DFT results

formula	system	method	remark	result
GaN(0001), with OH on three in four of the top Ga atoms and H2O on the rest	band of the wag of OH2 bonded to Ga (mixed with the bend of OH bonded to Ga; the lower in wavenumber of 2 such; one mode per cell), 1.0 nm² cell	rev-vdW-DF2	not checked against measurements; the slab has an unscreened polarization field	out-of-plane IR intensity per cell 39 km/mol
amorphous SiO2 with 4.1 OH per nm²	band of the symmetric C-H stretch of CH3 bonded to C (2 modes per cell) at the reacting site after the step O-H* + Hf(NEtMe)4 → O-Hf(NEtMe)3* + HNEtMe, 1.5 nm² cell	rev-vdW-DF2	not checked against measurements; one small patch, and a learned potential made the glass; the product may have lower forms	out-of-plane IR intensity per cell 6.7 km/mol
Si(001)-(2×1) surface terminated with hydrogen except at the reaction site	band of the symmetric Si-H stretch of SiH3 bonded to Ge (2 modes per cell) at the reacting site after the step Si2H6(g) → SiH3* + SiH3* (at neighbouring atoms of two dimers in one row (bare Ge and bare Ge)), cell area 2.4 nm²	DFT (PBEsol)	not checked against measurements; the product may have lower forms; rough, from few k-points	infrared intensity per cell, sum of the two in-plane polarizations 72 km/mol
β-Si3N4(0001) with 6.0 NH2/nm² and 6.0 NH/nm²	band of the C-H stretch of CH3 bonded to N (the higher in wavenumber of 2 such; 2 modes per cell) at the reacting site after the step N-H* + SiMe2(NMe2)2 → N-SiMe2(NMe2)* + HNMe2, cell area 1.5 nm²	r2SCAN+rVV10	not checked against measurements; the product may have lower forms	out-of-plane IR intensity per cell 6.6 km/mol
fully OH-covered Si-face 4H-SiC(0001) surface (one OH on each surface Si)	band of the O-H stretch of weakly hydrogen-bonded OH bonded to Si (one mode per cell) at the reacting site after the step O-H* + SiMe3(NMe2) → O-SiMe3* + HNMe2, cell area 1.0 nm²	r2SCAN+rVV10	not checked against measurements; an idealized termination; the product may have lower forms	out-of-plane IR intensity per cell 19 km/mol
AlN(10-10), with one F on each top Al and one H on each top N	band of the antisymmetric Al-N stretch of NH bonded to three Al (mixed with the skeletal bend at NH bonded to three Al; skeletal bend at Al bonded to F and three N; 7 modes per cell), cell area 0.9 nm²	r2SCAN+rVV10	not checked against measurements	out-of-plane IR intensity per cell 1.7 km/mol
hydroxylated monoclinic HfO2(-111), with 2.3 terminal OH and 2.3 bridging OH per nm²	band of the skeletal bend at C bonded to C and three F (mixed with the skeletal bend at C bonded to C and two O; the highest in wavenumber of 4 such; one mode per cell) at the reacting site after the step OH* + CF3COOH → O2CCF3* + H2O, 1.3 nm² cell	rev-vdW-DF2	not checked against measurements; the product may have lower forms	out-of-plane IR intensity per cell 28 km/mol
clean Ge(001)-(2×1) surface	band of the Si-Si stretch of SiH3 bonded to Si (one mode per cell) at the reacting site after the step Si2H6(g) → Si2H5* + H* (at neighbouring atoms of two dimers in one row (bare Ge and bare Ge)), cell area 2.6 nm²	DFT (PBEsol)	not checked against measurements; the product may have lower forms	out-of-plane IR intensity per cell 1.2 km/mol
clean Si0.5Ge0.5(001)-2×1	band of the Si-Si stretch of SiH bonded to two Cl and Si (mixed with the motion of the slab's own bonds; symmetric Si-Cl stretch of Cl bonded to Si; one mode per cell) at the reacting site after the step SiH2Cl2(g) → SiHCl2* + H* (at the two atoms of one dimer (bare Si and bare Si)), cell area 2.5 nm²	rev-vdW-DF2	not checked against measurements; the product may have lower forms	out-of-plane IR intensity per cell 6.1 km/mol
hydroxylated hexagonal La2O3(0001), with 10.0 OH per nm²	band of the bend of OH bonded to two La (the higher in wavenumber of 2 such; one mode per cell), 1.2 nm² cell	r2SCAN+rVV10	not checked against measurements; one of several forms of this termination	out-of-plane IR intensity per cell 1.4 km/mol
bare Ru(0001) surface	band of the symmetric Ru-N stretch of NH bonded to N and two Ru (mixed with the skeletal bend at NH bonded to N and two Ru; skeletal bend at Ru bonded to N and 9 Ru; one mode per cell) at the reacting site after the step N2H4 → NHNH2* + H* (N2H4 dissociates at a bond to H), cell area 1.0 nm²	rev-vdW-DF2	not checked against measurements; the product may have lower forms	out-of-plane IR intensity per cell 0.4 km/mol
hydroxylated α-Al2O3(0001), with 15.3 bridging OH per nm²	band of the bend of OH bonded to two Al (the 3rd highest in wavenumber of 3 such; one mode per cell) at the reacting site after the step O-H* + Hf(OMe)4 → O-Hf(OMe)3* + MeOH, 1.4 nm² cell	r2SCAN+rVV10	not checked against measurements; the product may have lower forms	out-of-plane IR intensity per cell 69 km/mol